TaNbAs2 [Pc]; PBEsol+DMFT; maximum long-time d-shell magnetic moment in the paramagnetic phase 0.000 μB; maximum equal-time d-shell moment 1.727 μB; QP mass enhancement 1.047